[r2SCAN+rVV10] fluorinated bixbyite Y₂O₃(111) with 3.1 F/nm², reaction Y* + 3 F* + HI(g) → Y vacancy + YF2I(g) + HF(g) at a top Y atom (originally bonded to 3 O and 3 F), 1.94 nm² cell (remark: this method missed its lab check on which materials etch): overall reaction energy per atom removed = 8.75 eV